First-principles data

According to DFT-r2SCAN, Mn3Ni2PtAs3 (manganese nickel platinum arsenide) in I-4m2, tetragonal has a computed electronic band gap of 0.0 eV.